- SrCa2Zn2 (space group Cmmm, #65), (100)-oriented surface, 8.8 Å film: r²SCAN+SOC work function 2.75 eV
- ilmenite-type NaMnCl3, (10-11)-oriented surface, 16.2 Å film: PBEsol surface energy 0.25 J/m2
- Ti4RhCo (space group P4/mmm, #123), (101)-oriented surface, 11.4 Å film: LDA (remark: doubtful: it includes the strain energy of another functional's geometry) surface energy 2.74 J/m2
- Zr3CoAl3Sn2 (space group P31m, #157), neutral Al-site vacancy (VAl), 27-atom cell: PBEsol+DMFT largest lasting moment of a d shell in the paramagnet 0.340 μB, largest instantaneous moment of a d shell 1.431 μB
- InAuAs2 (space group C2/m, #12), neutral Au-site vacancy (VAu), 36-atom cell: PBEsol density of states within about 0.4 eV of the Fermi level 0.281 states/eV per atom
- RbKAgP (space group P21/m, #11): HSE06 calculated widest gap near the Fermi level 1.825 eV, calculated gap between filled and empty levels 1.825 eV
- YNi6Ge6 (space group P6/mmm, #191), (10-11)-oriented surface, 11.5 Å film: HSE06 (remark: doubtful: it includes the strain energy of another functional's geometry) surface energy 1.30 J/m2
- Sc3Ru2Co, film, in (110) orientation,, about 9 Å thick ({110} on the underlying cubic axes), with Ni for the outermost Co: HSE06 work function 3.96 eV
- Sc4Ge2O (space group I4/mmm, #139), (100)-oriented surface, 4.1 Å film: PBEsol density of states within about 0.2 eV of the Fermi level 1.533 states/eV per atom
- Sr2AgGa (space group P21/m), neutral Ga vacancy, 32-atom cell, from the pure elements: PBEsol defect formation energy 0.98 eV
- Ba3MoWO9 (space group R3c, #161): HSE06 energy of formation -2.68 eV/atom
- CsLiPbSe2 (space group C2/m, #12): PET-OMAD-S+D3(BJ) (machine-learned potential) lowest optical phonon at the zone centre (negative if imaginary) 26.64 cm⁻¹